{"formula": "Y2PtGeSi", "sg": "C2/m", "xc": "r2SCAN meta-GGA", "shear modulus [GPa]": 57.7, "Young's modulus [GPa]": 146, "Poisson ratio": 0.26, "density [g/cm³]": 7.73, "hydrostatic bulk modulus [GPa]": 101, "universal anisotropy index": 0.27}